First-principles data

PET-MAD-S 1.6 (machine-learned potential) run on cubic AlCuMo6 in Pm-3, cubic finished: lowest optical phonon at the zone centre (negative if imaginary) = 141.3 cm⁻¹
HSE06 run on orthorhombic Sn2Nb3Hf in Amm2, orthorhombic finished: lowest optical phonon at the zone centre (negative if imaginary) = 86.42 cm⁻¹
r²SCAN run on cubic rubidium hexafluoronickelate(IV) in Fm-3m, cubic finished: lowest optical phonon at the zone centre (negative if imaginary) = 88.50 cm⁻¹, mean lattice thermal conductivity at 300 K = 1.478 W/(m K), mean lattice thermal conductivity at 300 K with a single isotope of each element = 1.482 W/(m K)
r²SCAN run on orthorhombic Zn3S2Se in Immm, orthorhombic finished: lowest optical phonon at the zone centre (negative if imaginary) = -43.94 cm⁻¹